First-principles data

Task: estimate the r²SCAN+rVV10 result for an SnS-type monolayer of SnSe (at +2% strain along the armchair axis with the other axis held, uniform polarization reversal at fixed lattice, at the transition state) (remark: not checked against measurements).
Answer: shortest Sn-Se distance (Sn with 5 neighbors) 2.67 Å and longest Sn-Se distance (Sn with 5 neighbors) 3.36 Å